Simulation summary

r2SCAN predicts that an O atom (bonded to 2 In, 1 Ga and 1 Zn; 3.03 Å from the defect) at an O vacancy (charge +2; the missing O was bonded to 1 Ga and 2 Zn; nearest metals Zn at 2.6 Å, Zn at 2.8 Å, Zn at 2.9 Å, Ga at 2.9 Å and Ga at 3.5 Å) in amorphous InGaZnO4 (a-InGaZnO4) (remark: such values missed their lab check; a learned potential made the glass) has an electric quadrupole coupling constant C_Q of the O-17 nucleus of -4.73 MHz and a quadrupole asymmetry parameter η of 0.23.